{"compound": "LuNa₃F₆", "space_group": "R3", "method": "DFT-PBEsol", "formation energy from the elements [eV/atom]": -3.2}